Computed values

When the reaction C5H13O2Si* + H* → C3H8 + C2H6O2Si* at a full inhibitor layer of trimethoxy(propyl)silane (bound by Si(nPr)(OMe)3 + H* → SiC5H13O2* + CH4O; 2.8 per nm²) on amorphous SiO2 with 4.1 OH per 100 Å² of surface (1.45 nm² cell) is calculated with rev-vdW-DF2//r2SCAN+rVV10 (remark: r2SCAN+rVV10 missed its lab check on layers' densities and losses; one patch of a glass that a learned potential made; the slab has a lower form), the E_rxn, adsorbed final state is -0.80 eV, the energy change of reaction, with the gaseous product released from the surface is -0.66 eV and the desorption energy E_des of the gas-phase product is 0.14 eV.
We ran B2GP-PLYP-D3(BJ)//ωB97X-D3(BJ) on dissociative electron attachment to gas-phase InH2(NiPr2) producing InH2⁻ and NiPr2 (remark: not checked against measurements) and found that its thermochemical onset at 0 K is 1.45 eV.
When a complex of antisite N on the O sublattice and interstitial H in orthorhombic Si2N2O (disilicon dinitride oxide) in Cmc21, No. 36 (charge -1, spin 1/2, about Cs symmetry, nucleus: N with 1 H at 1.03 Å and 2 Si at 1.70 Å, part of the defect, 1.7 Å from the atom with the most spin) is calculated with HSE06 (remark: this charge is never the stable one), the smallest-magnitude principal value of the ¹⁴N hyperfine tensor is 107 MHz, the intermediate-magnitude principal value of the ¹⁴N hyperfine tensor is 108 MHz, the largest-magnitude principal value of the ¹⁴N hyperfine tensor is 108 MHz and the core polarisation term of the ¹⁴N isotropic HFCC is 2.95 MHz.
We ran r2SCAN on oxygen vacancy with 2 incorporated hydrogen atoms near the interface of amorphous Al2O3 on amorphous InGaZnO4 (6.4 Å into the amorphous InGaZnO4 from interface 1) (remark: one site in one model; one charge is only metastable; the glass itself may hold the carrier; the passivant doesn't stay bonded at the defect; includes a wider rearrangement of the stack; its depth differs with its charge; the same calculation in HSE06 missed its lab check) and found that its (+4/+2) charge transition level above the VBM of amorphous InGaZnO4 is 1.65 eV.
When the reaction Mo(PhEt)2* → Mo(cyclo[C(CHCH3)CHCHCHCHCH])(PhEt)* + H* on Mo(110) precovered with 9.1 O per nm² (1.75 nm² cell, PhEt: ethylbenzene) is calculated with r2SCAN+rVV10//rev-vdW-DF2 (remark: the same calculation in rev-vdW-DF2 missed its lab check on clean surfaces' barriers; includes a transfer of charge that depends on the cell, and is probably overstated), the transition-state energy relative to the adsorbed reactant is 0.76 eV.
We ran PBE0-D3(BJ)//ωB97X-D3(BJ) on the gas-phase dissociative ionization e⁻ + AlMe3(OH2) → AlMe3 + H2O⁺ + 2 e⁻ (remark: not checked against measurements) and found that its thermochemical onset at 0 K is 13.04 eV.
We ran RPBE//rev-vdW-DF2 on Pt(111) with adsorbed NHNH (remark: the same calculation in rev-vdW-DF2 missed its lab check on binding energies) and found that its harmonic free energy of adsorption at 10 Pa and 200 °C is 0.69 eV, its harmonic free energy of adsorption at 10 Pa and 300 °C is 0.96 eV and its harmonic free energy of adsorption at 10 Pa and 400 °C is 1.22 eV.
When the reaction Ru(EtCp)(NC4H4) → C11H12NRu* + H* (by C-H scission; Ru(EtCp)(NC4H4) = (ethylcyclopentadienyl)(pyrrolyl)ruthenium) at a full inhibitor layer of butanethiol (bound by BuSH → C4H9S* + ½ H2; 5.7 per nm²), less one molecule per cell, on bare Ru(0001) (1.57 nm² cell) is calculated with r2SCAN+rVV10 (remark: an unconfirmed saddle), the Bader net atomic charge of the reacting C at the saddle point is -0.22 e and the Bader net atomic charge of the reacting H at the saddle point is 0.00 e.
We ran r2SCAN+rVV10 on wurtzite-type ZnO with magnesium substituted on 16.7% of the cation sites ((0001) film at +3% biaxial strain, one quasi-random Zn40Mg8O48 cell) (remark: not checked against measurements) and found that its electromechanical coupling factor kt² is 24.8 %.
We ran ωB97M-V//ωB97X-D3(BJ) on the gas-phase dissociation InMe(OMe)2⁻ → In(OMe)2 + CH3⁻ (remark: not checked against measurements) and found that its 0 K dissociation energy is 3.56 eV.
When an In atom (bonded to 6 O; 3.70 Å from the defect) at an O vacancy holding one H (charge +1; as H on metal; the missing O was bonded to 1 In, 1 Ga and 2 Zn; nearest metals Ga at 1.9 Å, In at 2.3 Å, Zn at 2.6 Å, Zn at 3.1 Å and In at 3.6 Å) in InGaZnO4 with an amorphous structure is calculated with r2SCAN (remark: not checked against measurements; a learned potential made the glass; includes a lasting rearrangement of the glass; without the cell's charged background, about 0.2 eV higher per unit of positive charge; with the core hole its sign may differ), the In 1s binding energy shift in the initial-state approximation, relative to the In mean in the pristine film is -0.59 eV and the initial-state In 1s core-level binding energy shift relative to the same atom in the defect-free structure is -0.34 eV.
When a freestanding ZrO2 membrane with (001) faces and 6 cation layers, derived from the polar oIII polymorph (Pca2_1) (polar axis c, with 1 × (O replaced by N on the positive face and H⁺ added on the negative face) per 27 Å² cell) is calculated with LDA on r2SCAN+rVV10 geometries (remark: not checked against measurements; rough, as the bare film leaves this phase), the ΔE per added surface charge pair vs. the bare slab (NH3 consumed, H2O released, ΔE < 0 is favorable) is 1.385 eV.